| crystal | space group | case | method | enthalpy of formation [eV/atom] | experiment |
|---|---|---|---|---|---|
| Mg(BF4)2 | No. 12 | - | r²SCAN+rVV10 | -3.3 | - |
| NaBeP | No. 62 | - | LAK | -0.4 | - |
| MgZn2Be3Se6 | No. 21 | - | r²SCANh | -1.0 | - |
| Zr2MnIrSi2 | Pmc21 | - | r2SCAN meta-GGA | -1.0 | - |
| rock-salt YS | No. 225 | - | DFT (PBE) | -2.0 | - |
| TlCuO | No. 139 | without spin polarization | HSE06 hybrid DFT | -0.5 | - |
| Li2O | No. 186 | - | DFT (PBE) | -1.7 | Li2O (Fm-3m): formation enthalpy -594 kJ/mol (298 K) |
| Ni3InN | No. 221 | - | r2SCAN meta-GGA | -0.1 | - |
| NaLu2TaO4F4 | I-4 | - | r2SCAN meta-GGA | -3.7 | - |
| Bi9O8Te3 | C2/m | - | r2SCAN meta-GGA | -0.9 | - |
| MgOs2Si | No. 225 | - | DFT (PBE) | 0.0 | - |
| TmCd2 | No. 191 | - | r2SCAN meta-GGA | -0.3 | - |
| Pb2PtI6 | P21/c | - | r²SCAN+rVV10 | -0.5 | - |
| Ag3Ti2F14 | No. 2 | - | r²SCAN+U | -2.5 | - |
| CsCuO | I4/mmm | - | r2SCAN meta-GGA | -1.1 | - |
| Ni2Ga | No. 194 | without spin polarization | r2SCAN meta-GGA | -0.3 | - |